Simulation summary

cubic YP(100)/hexagonal Ti₂AlC(0001) by r²SCAN+rVV10 => work of separation per unit area 2.62 J m-2, d_min (film–substrate) 2.56 Å, work function of YP minus that of Ti₂AlC -0.81 eV